First-principles data

Calculations on cubic TiIr₄Ga₃ (space group Im-3m) with r2SCAN yield an enthalpy of formation of -0.59 eV per atom.
Calculations on Y2C electride (space group R-3m) with r2SCAN+rVV10 yield an enthalpy of formation of -0.43 eV per atom.
Calculations on KLi9Ba17Sc9Si18 (space group Pmm2) with r2SCAN+rVV10 yield an enthalpy of formation of -0.52 eV per atom.
With PBEsol, we obtain for hexagonal Ti₅BSb₃ (space group P6₃/mcm) an enthalpy of formation of -0.68 eV per atom.
With r2SCAN, we obtain for MgCoGe (space group P4/nmm) an enthalpy of formation of -0.21 eV per atom.
Calculations on tetragonal Mn₅GeB₂ (space group I4/mcm) with revTPSS yield an enthalpy of formation of -0.39 eV per atom.
Calculations on cubic Ti₇N₈ (space group Fm-3m) with r2SCAN yield an enthalpy of formation of -1.83 eV per atom.
With r2SCAN, we obtain for monoclinic Ag₃V₄O₁₂ (space group C2/m) an enthalpy of formation of -1.89 eV per atom.
With r2SCAN+rVV10, we obtain for monoclinic KGaTi₂O₆ (space group C2/c) an enthalpy of formation of -2.89 eV per atom.
Calculations on rhombohedral Na₂Sr₃NdCuZn₄Si₅ (space group R3m) with r2SCAN+rVV10 yield an enthalpy of formation of -0.43 eV per atom.
Calculations on Ba2Pt (space group Pnma) with r2SCAN yield an enthalpy of formation of -0.72 eV per atom.
With r2SCAN, we obtain for monoclinic MgTi₂N₃ (space group C2/m) an enthalpy of formation of -1.70 eV per atom.